Simulation summary

cubic As1 Cd1 Na1 [F-43m, no. 216] was studied in RPA@r2SCAN, where its formation energy per atom equals -0.43 eV atom⁻¹.
monoclinic Au1 Li1 P2 [C2/m, no. 12] was studied in sX-LDA, where its calculated bandgap energy equals 0.44 eV.
tetragonal Ge4 Ta1 V4 Zr3 [I4mm, no. 107] was studied in r2SCAN, where its formation energy per atom equals -0.67 eV atom⁻¹.
tetragonal Ge1 Mn1 Na2 S4 [I-4, no. 82] was studied in r2SCAN, where its max. Γ phonon freq. (computed cell) equals 393.4 cm-1 and its largest local magnetic moment (spin contribution) equals 4.311 μB.